Computed values

crystal & system & functional & magnetic moment within the SiH's atomic spheres (at 76.25 fs) [μB] & magnetic moment within the SiH's atomic spheres (at 94.46 fs) [μB] & magnetic moment within the SiH's atomic spheres (at 115.8 fs) [μB] \\
\hline
p(2×2)-reconstructed Si(100) slab (initially adsorbate-free, tilted dimers) with H added at a surface density of 3.4 nm⁻² & recoil ejection of SiH from the surface, single 9.649 eV recoil event, entire SiH fragment knocked perpendicularly away from the surface, initially held by 3 Si–Si bonds with its Si atom 1.39 Å lower than the highest atom, lateral cell area 1.18 nm², 0 K & r2SCAN molecular dynamics & 0.20 & 0.22 & 0.24 \\